DFT results

We ran r²SCAN on BaCa3Cu4N4 (P-42m) and found that its density ρ is 4.83 g/cc, its energy relative to competing phases is 56 meV atom⁻¹ and its energy of cohesion is 4.14 eV/atom.
We ran r²SCAN on rhombohedral Sc6MoO12 (R-3) and found that its density ρ is 4.32 g/cc, its energy relative to competing phases is 8 meV atom⁻¹ and its energy of cohesion is 6.84 eV/atom.
When monoclinic Ti5Ga2 (P21/m) is calculated with PBEsol, the density ρ is 5.70 g/cc, the energy relative to competing phases is 29 meV atom⁻¹ and the N(EF) is 0.77 per eV per atom.
When monoclinic NiCu2Sn4 (C2/m) is calculated with r²SCAN, the density ρ is 8.27 g/cc, the energy relative to competing phases is 51 meV atom⁻¹, the energy of cohesion is 3.63 eV/atom and the N(EF) is 0.33 per eV per atom.
When tetragonal LiBiNi30O32 (P4/mmm) is calculated with r²SCAN+U, the density ρ is 6.90 g/cc and the energy relative to competing phases is 38 meV atom⁻¹.
When triclinic LiHgZn2BS5 (P1) is calculated with r²SCAN+rVV10, the density ρ is 4.59 g/cc, the energy relative to competing phases is 43 meV atom⁻¹ and the energy of cohesion is 3.49 eV/atom.
We ran r²SCAN on orthorhombic Sr2PtH2 (Pnma) (no spin) and found that its density ρ is 5.97 g/cc and its energy of cohesion is 3.40 eV/atom.
When HfTiHSe (P4/nmm) is calculated with r²SCAN+rVV10, the density ρ is 8.27 g/cc, the energy of cohesion is 5.01 eV/atom and the N(EF) is 0.206 per eV per atom.
We ran r²SCAN+rVV10 on monoclinic CaHgMo2O8 (P2/c) and found that its density ρ is 6.07 g/cc, its energy relative to competing phases is 14 meV atom⁻¹ and its energy of cohesion is 5.32 eV/atom.
When YNi2Cu3 (P6/mmm) is calculated with r²SCAN, the density ρ is 7.92 g/cc, the energy relative to competing phases is -2 meV atom⁻¹, the energy of cohesion is 4.43 eV/atom and the N(EF) is 0.35 per eV per atom.
We ran r²SCAN on monoclinic FeCoSi2 (P21) and found that its density ρ is 6.63 g/cc, its energy relative to competing phases is -12 meV atom⁻¹, its energy of cohesion is 5.08 eV/atom and its N(EF) is 0.14 per eV per atom.
When Hf5NbC6 (C2/m) is calculated with r²SCAN, the density ρ is 11.95 g/cc, the energy relative to competing phases is -4 meV atom⁻¹, the energy of cohesion is 8.02 eV/atom and the N(EF) is 0.16 per eV per atom.
When orthorhombic TlY2BiO7 (C2221) is calculated with r²SCAN, the density ρ is 7.54 g/cc, the energy relative to competing phases is 43 meV atom⁻¹ and the energy of cohesion is 5.19 eV/atom.
We ran r²SCAN on rhombohedral SrScHf2N4 (R-3m) and found that its density ρ is 8.86 g/cc, its energy relative to competing phases is 2 meV atom⁻¹, its energy of cohesion is 6.57 eV/atom and its N(EF) is 0.16 per eV per atom.
We ran r²SCAN on tetragonal V2W (I4/mmm) and found that its density ρ is 11.24 g/cc, its energy relative to competing phases is 9 meV atom⁻¹, its energy of cohesion is 5.82 eV/atom and its N(EF) is 1.17 per eV per atom.
We ran r²SCAN on rock-salt LaO (Fm-3m) and found that its density ρ is 7.54 g/cc, its energy relative to competing phases is 13 meV atom⁻¹, its energy of cohesion is 6.44 eV/atom and its N(EF) is 0.52 per eV per atom.
When tetragonal TiPd2 (I4/mmm) is calculated with r²SCAN, the density ρ is 9.48 g/cc, the energy relative to competing phases is -6 meV atom⁻¹, the energy of cohesion is 4.94 eV/atom and the N(EF) is 0.65 per eV per atom.
We ran r²SCAN on triclinic Hf2Ta4Rh7GeSb5Te (P1) and found that its density ρ is 10.67 g/cc, its energy relative to competing phases is 22 meV atom⁻¹ and its energy of cohesion is 5.76 eV/atom.
When tetragonal SrLaAlTiO6 (P4bm) is calculated with r²SCAN, the density ρ is 5.79 g/cc and the energy of cohesion is 6.63 eV/atom.
We ran r²SCAN+rVV10 on Li2VF6 (P-1) and found that its density ρ is 3.28 g/cc, its energy relative to competing phases is 41 meV atom⁻¹ and its energy of cohesion is 4.70 eV/atom.
We ran r²SCAN+rVV10 on monoclinic Na2BiScTe4 (P2/m) and found that its density ρ is 5.52 g/cc, its energy relative to competing phases is 11 meV atom⁻¹ and its energy of cohesion is 3.40 eV/atom.
When orthorhombic LiMg2AlTe4 (Pmn21) (no spin) is calculated with r²SCAN+rVV10, the density ρ is 3.88 g/cc and the energy of cohesion is 3.29 eV/atom.
When tetragonal YOF (P4/nmm) is calculated with r²SCAN, the density ρ is 5.14 g/cc, the energy relative to competing phases is 17 meV atom⁻¹ and the energy of cohesion is 6.81 eV/atom. When YOF (phase not stated) is measured, the density is 5.18 g/cm³.
When YI3 (R-3) is calculated with r²SCAN+rVV10, the density ρ is 4.62 g/cc, the energy relative to competing phases is -213 meV atom⁻¹ and the energy of cohesion is 3.80 eV/atom. As measured, YI3 (R-3) has a density of 4.62 g/cm³ (trigonal) and a cohesive energy of 3.46 eV per atom (heats of formation).